Simulation summary

crystal  space group  system  method  remark  result
monoclinic ZrO2  P21/c  Mg on Zr's site next to Nb on Zr's site, charge -1, atom: Mg with 7 O at 2.08 to 2.48 Å, part of the defect  PBEsol ΔSCF on r²SCAN geometries  such values missed their lab check, which had only other elements; the frozen core may make Mg's shifts 10 to 20% too large  Mg 2p core-level shift with respect to Mg_Zr in the -2 charge state 0.28 eV
GaAs (gallium monoarsenide)  -  As self-interstitial, spin magnetic moments of 0 and 1 μB in charge states +1 and 0, respectively, metastable in charge state +1  HSE  -  (+/0) thermodynamic transition level above the valence band edge 0.36 eV; donor ionization energy (+/0) 0.99 eV
gas-phase ligand exchange between SiH₂I₂ and SiH(CH₃)₃ to form SiH₃I and SiI(CH₃)₃  -  -  ωB97M-V//ωB97X-D3(BJ)  not checked against measurements  ΔH_rxn at 298 K -24.5 kJ/mol; Gibbs free energy of reaction at 100 °C and 1 bar -22.9 kJ/mol; Gibbs free energy of reaction at 200 °C and 1 bar -22.7 kJ/mol; Gibbs free energy of reaction at 300 °C and 1 bar -22.5 kJ/mol; Gibbs free energy of reaction at 400 °C and 1 bar -22.4 kJ/mol
HfZrO₄ (hafnium zirconate)  Pc  complex formed by Y on the Zr site and a H interstitial defect, polar orthorhombic phase, Hf and Zr in alternate (001) planes, charge -1, spin 1/2, about C1 symmetry, nucleus: Zr with 7 O at 2.05 to 2.25 Å, 3.53 Å from the atom with the most spin  r²SCAN on HSE06 geometries  not checked against measurements; this charge is never the stable one  ⁹¹Zr nuclear quadrupole coupling constant (NQCC) -22.5 MHz
amorphous In-Ga-Zn oxide (In:Ga:Zn = 10:1:1)  -  In atom (bonded to 6 O at 2.11 to 2.33 Å), defect-free, quenched sample 7  LAK on r²SCAN geometries  such values missed their lab check, which had only other elements; a learned potential made the glass  C_Q (e²qQ/h) of ¹¹⁵In 59 MHz
GaSb (F-43m) with C on 1.56% of the Sb sites (2.7×10²⁰ cm⁻³)  -  periodic array of neutral dopants, at the undoped r2SCAN+rVV10 lattice, no spin-orbit coupling  r²SCAN  not checked against measurements  doping-induced valence band edge shift (aligned at the host cores) 0.003 eV; retained spectral weight at the valence band maximum (VBM) 98 %; C character of the VBM 0.6 %; CBM shift upon doping, with host-core alignment -0.101 eV; band-unfolding weight of the CBM state 92 %; fraction of the conduction band edge state on carbon 2.4 %
MgZn₇Se₈  F4̄3m  Sb on the Se site, ordered alloy, 16e site, CN = 4 (Zn), mean bond 2.47 Å, Sb at -0.15 eV and Se at -1.7 eV relative to their elemental phases, under the growth that favours the defect most  r²SCAN with HSE06 band edges  not checked against measurements  E_f(q = +2, EF = E_VBM) 0.69 eV; E_f(q = +1, EF = E_VBM) 0.65 eV; E_f(q = 0, EF = E_VBM) 1.12 eV; E_f(q = -1, EF = E_VBM) 2.29 eV; defect formation energy with EF halfway between the VBM and CBM 1.05 eV
substitutional P on Rh sites at the RhAl(110)/O-terminated α-quartz SiO₂(0001) coincidence interface  -  interfacial solute density of one atom per 1.25 nm², 10:6 surface cells in coincidence at 0°, SiO₂ side strained by 0.9% and -1.1%  RPBE  the same calculation in r2SCAN missed its lab check; an idealized interface, with no sites tried inside the SiO2; the partner has distorted; a lower, rearranged form isn't counted; the conductor would break within itself first; the fracture surfaces are metastable; the bare oxygen-rich face may have a lower form  effect of solute on work of separation, per solute atom, Rice-Wang (positive = cohesion-enhancing, negative = embrittling), RhAl-side fracture surface carrying the solute 1.53 eV